When monoclinic Ba2Mg3Ag2 (C2/m) is calculated with DFT (r2SCAN), the elastic constant C46 is 2.2 GPa.

We ran r2SCAN+U on rhombohedral NiCr3O6 (R3) and found that its elastic constant C11 is 349 GPa, its elastic constant C12 is 183 GPa, its elastic constant C13 is 159 GPa, its elastic constant C33 is 344 GPa, its elastic constant C44 is 120 GPa and its elastic constant C14 is -18.1 GPa.

When orthorhombic HgC4N2H4Cl2 (Imma) is calculated with r2SCAN+rVV10 (remark: elastically unstable), the elastic constant C44 is 1.1 GPa, the elastic constant C55 is 6.6 GPa and the elastic constant C66 is -1.1 GPa.

When YIn2Al (P4/mmm) is calculated with DFT (r2SCAN), the elastic constant C11 is 116 GPa, the elastic constant C12 is 38.8 GPa, the elastic constant C13 is 40.4 GPa, the elastic constant C33 is 116 GPa, the elastic constant C44 is 36.8 GPa and the elastic constant C66 is 37.3 GPa.

We ran DFT (r2SCAN) on monoclinic disodium tellurite (P2_1/c) and found that its elastic constant C46 is 0.5 GPa.

When tetragonal Ti2MnIr2AuAl2 (P-4m2) is calculated with DFT (r2SCAN), the elastic constant C11 is 347 GPa, the elastic constant C12 is 119 GPa, the elastic constant C13 is 176 GPa, the elastic constant C33 is 286 GPa, the elastic constant C44 is 123 GPa and the elastic constant C66 is 64.4 GPa.

When orthorhombic Zr4CuN2 (Cmcm) is calculated with DFT (r2SCAN), the elastic constant C44 is 86.6 GPa, the elastic constant C55 is 117 GPa and the elastic constant C66 is 120 GPa.

We ran r2SCAN+rVV10 on rhombohedral ordered BaGa0.5Al0.5 (R3m) and found that its elastic constant C11 is 60.1 GPa, its elastic constant C12 is 9.9 GPa, its elastic constant C13 is 2.9 GPa, its elastic constant C33 is 34.8 GPa, its elastic constant C44 is 1.9 GPa and its elastic constant C14 is 1.4 GPa.